Simulation summary

RbNi4As3 (P4/mmm, tetragonal); PBEsol; net magnetization: 0.00 Bohr magnetons per atom
Ni5ZnAl2 (Pbam, orthorhombic); r2SCAN+rVV10, with independent particles; film extinction coefficient at 193 nm: 1.90; refractive index n of the film at 193 nm: 1.71; layer thickness d (OD = 3, λ = 193 nm): 57 nm
SmCuIn2 (Cmcm); r2SCAN; formation enthalpy: -0.46 eV/atom
CuNi2TeO6 (P1, triclinic); r2SCAN+U; average volume per atom: 10.5 Å³/atom